Q: What does r2SCAN+D3(BJ) give for rutile tin dioxide?
A: The computed direct gap Eg,dir is 1.650 eV.
Measurements on it find a band gap of 3.47 eV (298 K).

Q: What does PBEsol+D3 give for rhombohedral RbSn2Sb3O12 in R-3?
A: The computed direct gap Eg,dir is 1.877 eV.

Task: estimate the GW (G0W0@PBE) result for tetragonal NaGaTe2 in I4/mcm (remark: doubtful).
Answer: computed direct gap Eg,dir 1.047 eV

Task: estimate the DFT-r2SCAN result for gallium nitride (GaN) (+4.5% equibiaxial strain in (0001)).
Answer: computed direct gap Eg,dir 1.697 eV
As measured, unstrained GaN (2H, P63mc) has a band gap of 3.39 eV (direct).